DFT results

- amorphous SiO₂ film surface with an areal OH density of 4.1/nm², reaction Ru(acac)2(CO)2 → Ru(acac)2(CO)* + CO (Ru(acac)2(CO)2 = bis(acetylacetonato)dicarbonylruthenium) at a full inhibitor layer of (dimethylamino)trimethylsilane (bound by SiMe3(NMe2) + H* → SiC3H9* + C2H7N; 2.8 per nm²), 1.45 nm² supercell: ωB97M-V//r²SCAN+rVV10 (remark: not checked against measurements; a higher saddle may lie on the way; from a constrained structure, not a true saddle; one patch of a glass that a learned potential made; the slab has a lower form) E_TS relative to the separated reactants 1.69 eV, reaction barrier from the adsorbed state 2.63 eV, ΔE_TS, inhibited minus uninhibited surface, each at its best site 1.33 eV
- a-Si₃N₄ surface bearing 4.3 NH₂ groups and 4.3 NH groups per nm², reaction Ru(tmm)(CO)3 → Ru(tmm)(CO)2* + CO (Ru(tmm)(CO)3 = tricarbonyl(trimethylenemethane)ruthenium) at a full inhibitor layer of benzoic acid (bound by PhCOOH + NH2* → C7H5O2* + NH3; 4.3 per nm²), less one molecule per cell,, 1.16 nm² supercell: optB88-vdW//r²SCAN+rVV10 (remark: not checked against measurements; a higher saddle may lie on the way; from a constrained structure, not a true saddle; its edge-sharing tetrahedra may be unusually reactive; one patch of a glass that a learned potential made; the slab has a lower form) E_TS relative to the separated reactants 2.32 eV, reaction barrier from the adsorbed state 3.07 eV, ΔE_TS, inhibited minus uninhibited surface, each at its best site 1.61 eV
- clean Ru(0001) surface, reaction HfCl4 → HfCl3* + Cl* at a full inhibitor layer of hexanethiol (bound by HexSH → C6H13S* + ½ H2; 5.7 per nm²), less one molecule per cell,, 1.57 nm² supercell: r²SCAN+rVV10 (remark: not checked against measurements; the inhibitors move aside, over an unknown barrier; the top may be a constrained point on the way into the layer) E_TS relative to the separated reactants 0.58 eV, ΔE_TS, inhibited minus uninhibited surface, each at its best site 3.40 eV